Calculated properties

Q: What does DFT (r2SCAN) give for Y3PtIn3Sn2 [P-62m]?
A: The Y 4d electron count per atom (filled states) is 2.1, the band center ε_4d − EF of occupied Y states is -2.54 eV, the Pt 5d electron count per atom (filled states) is 9.0, the band center ε_5d − EF of occupied Pt states is -3.89 eV, the In 5s electron count per atom (filled states) is 1.1 and the band center ε_5s − EF of occupied In states is -6.47 eV.

Q: What does DFT (r2SCAN) give for Zn2P2S7 [C2]?
A: The Zn 3d electron count per atom (filled states) is 10, the occupied Zn 3d band centre relative to the VBM is -6.36 eV, the P 3p electron count per atom (filled states) is 2.8, the S 3p electron count per atom (filled states) is 4.7 and the occupied S 3p band centre relative to the VBM is -2.60 eV.

Q: What does DFT (r2SCAN) give for YIr2Ga2 [I4/mmm]?
A: The Ga 4p electron count per atom (filled states) is 2.4 and the band center ε_4p − EF of occupied Ga states is -3.37 eV.

Q: What does DFT (r2SCAN) give for W2CrMn5B2 [P4/mbm]?
A: The W 5d electron count per atom (filled states) is 5.0, the band center ε_5d − EF of occupied W states is -3.00 eV, the Cr 3d electron count per atom (filled states) is 5.1, the band center ε_3d − EF of occupied Cr states is -2.68 eV, the Mn 3d electron count per atom (filled states) is 5.8 and the band center ε_3d − EF of occupied Mn states is -2.58 eV.

Task: estimate the r2SCAN+rVV10 result for C18H14ClNO2 [P21].
Answer: N 2p electron count per atom (filled states) 3.5, occupied N 2p band centre relative to the VBM -2.98 eV, Cl 3p electron count per atom (filled states) 5.1 and occupied Cl 3p band centre relative to the VBM -3.03 eV

Task: estimate the r2SCAN+rVV10 result for K4CeY3S8 [R-3m].
Answer: K 3p electron count per atom (filled states) 6.0, occupied K 3p band centre relative to the VBM -14.65 eV, Ce 5d electron count per atom (filled states) 1.8, Ce 4f electron count per atom (filled states) 1.2, occupied Ce 4f band centre relative to the VBM -0.31 eV and Y 4d electron count per atom (filled states) 1.7

Task: estimate the DFT (r2SCAN) result for ZrMn6Ge6 [P6/mmm].
Answer: Ge 4p electron count per atom (filled states) 2.9 and band center ε_4p − EF of occupied Ge states -3.84 eV

Q: What does DFT (r2SCAN) give for Sr2Zn2As3 [C2/m]?
A: The Zn 3d electron count per atom (filled states) is 10, the occupied Zn 3d band centre relative to the VBM is -7.58 eV, the As 4s electron count per atom (filled states) is 1.8, the occupied As 4s band centre relative to the VBM is -10.93 eV, the As 4p electron count per atom (filled states) is 4.7 and the occupied As 4p band centre relative to the VBM is -2.69 eV.